{"compound": "boron(III) fluoride", "space_group": "Pm3̄m", "method": "HSE", "computed Eg (direct) [eV]": 9.13}
{"compound": "hafnium(IV) sulfide", "space_group": "P6₃/mmc", "observed": "HfS2 (hexagonal, P-3m1): density = 6.03 g/cm³ (theoretical density)", "method": "HSE06+D3", "computed Eg (direct) [eV]": 1.62, "theoretical density [g/cm³]": 6.34, "formation energy ΔEcp relative to the most competing phases [meV per atom]": 238}
{"compound": "LiAg₃Sc₄S₈", "space_group": "R3̄m", "method": "HSE", "computed Eg (direct) [eV]": 2.67}
{"compound": "K₂Pd₃Te₄", "space_group": "Fddd", "method": "HSE", "computed Eg (direct) [eV]": 1.11, "computed E_gap with SO coupling [eV]": 0.93, "theoretical density [g/cm³]": 5.43, "formation energy ΔEcp relative to the most competing phases [meV per atom]": -35}
{"compound": "AlCl3", "space_group": "R-3c", "method": "HSE", "computed Eg (direct) [eV]": 4.69}
{"compound": "Be₂GeS₄", "space_group": "I4̄", "method": "r2SCAN+rVV10", "computed Eg (direct) [eV]": 2.67}
{"compound": "Pb4MgS5", "space_group": "R-3m", "method": "HSE", "computed Eg (direct) [eV]": 1.05, "computed E_gap with SO coupling [eV]": 0.33}
{"compound": "Sc6Si10O29", "space_group": "P-1", "method": "HSE", "computed Eg (direct) [eV]": 6.69}
{"compound": "ordered In₀.₅Ga₀.₅Se", "space_group": "P6₃mc", "method": "HSE06+D3", "computed Eg (direct) [eV]": 1.29, "computed E_gap with SO coupling [eV]": 1.26, "theoretical density [g/cm³]": 5.50, "formation energy ΔEcp relative to the most competing phases [meV per atom]": 32}
{"compound": "Y₃AgCuAuTe₆", "space_group": "P3m1", "method": "HSE", "computed Eg (direct) [eV]": 1.78, "theoretical density [g/cm³]": 6.23, "formation energy ΔEcp relative to the most competing phases [meV per atom]": 28}
{"compound": "Gd₃NbO₇", "space_group": "Ama2", "method": "HSE", "computed Eg (direct) [eV]": 4.61}
{"compound": "La₂ZnSnO₆", "space_group": "P2₁/c", "method": "HSE", "computed Eg (direct) [eV]": 4.74, "theoretical density [g/cm³]": 7.07, "formation energy ΔEcp relative to the most competing phases [meV per atom]": 35}
{"compound": "InAl₂BiSb₂", "space_group": "P4̄m2", "method": "HSE", "computed Eg (direct) [eV]": 0.90}
{"compound": "AgScOSe", "space_group": "P4/nmm", "method": "HSEsol", "computed Eg (direct) [eV]": 1.98, "theoretical density [g/cm³]": 6.40, "formation energy ΔEcp relative to the most competing phases [meV per atom]": 111}
{"compound": "CsRb2VTe4", "space_group": "Cmc21", "method": "HSE", "computed Eg (direct) [eV]": 1.57}
{"compound": "Te₈S", "space_group": "C2", "method": "HSE", "computed Eg (direct) [eV]": 0.80}
{"compound": "ScSnSbO₆", "space_group": "P4₂nm", "method": "HSE", "computed Eg (direct) [eV]": 3.82}
{"compound": "KV4O10F", "space_group": "Cm", "method": "HSE", "computed Eg (direct) [eV]": 2.88}
{"compound": "Li₅Zn₂Ni₃In₅O₁₅", "space_group": "Cm", "method": "HSE", "computed Eg (direct) [eV]": 2.89}
{"compound": "RbKZrTe₃", "space_group": "C2/m", "method": "HSE", "computed Eg (direct) [eV]": 1.91, "computed E_gap with SO coupling [eV]": 1.54}
{"compound": "GaN₃", "space_group": "I4/mcm", "method": "HSE", "computed Eg (direct) [eV]": 1.99, "computed E_gap with SO coupling [eV]": 1.29, "theoretical density [g/cm³]": 3.03, "formation energy ΔEcp relative to the most competing phases [meV per atom]": 935}
{"compound": "AuAlGeTe₄", "space_group": "I4̄", "method": "HSE06+D3", "computed Eg (direct) [eV]": 1.12, "theoretical density [g/cm³]": 6.51, "formation energy ΔEcp relative to the most competing phases [meV per atom]": 42}
{"compound": "C₁₆H₂₀B₂N₂", "space_group": "P1̄", "method": "HSE", "computed Eg (direct) [eV]": 2.75}
{"compound": "brannerite cadmium metavanadate", "observed": "density = 4280 kg/m³", "method": "r2SCANh", "computed Eg (direct) [eV]": 3.55, "theoretical density [g/cm³]": 4.82, "formation energy ΔEcp relative to the most competing phases [meV per atom]": 5}
{"compound": "tetragonal TlF", "space_group": "P4/nmm", "method": "HSE", "computed Eg (direct) [eV]": 3.98}
{"compound": "Zn₂PdO₃", "space_group": "P4₂/mmc", "method": "HSE", "computed Eg (direct) [eV]": 2.43}
{"compound": "Ag3SnGe4P6", "space_group": "I-42m", "method": "HSE", "computed Eg (direct) [eV]": 1.04}
{"compound": "ordered Hg₀.₇₅Zn₀.₂₅S", "space_group": "P3₁21", "method": "HSE", "computed Eg (direct) [eV]": 1.63}
{"compound": "ZnTi₃O₇", "space_group": "Cc", "method": "HSEsol", "computed Eg (direct) [eV]": 4.12, "theoretical density [g/cm³]": 4.88, "formation energy ΔEcp relative to the most competing phases [meV per atom]": 85}
{"compound": "TlNbO3", "space_group": "Fd-3m", "method": "HSE", "computed Eg (direct) [eV]": 1.98, "computed E_gap with SO coupling [eV]": 0.94, "theoretical density [g/cm³]": 7.61, "formation energy ΔEcp relative to the most competing phases [meV per atom]": 42}
{"compound": "Sn₅PoTe₄", "space_group": "I4/m", "method": "HSE", "computed Eg (direct) [eV]": 0.08}
{"compound": "ZnGa₄P₄S", "space_group": "R3m", "method": "HSE", "computed Eg (direct) [eV]": 2.19}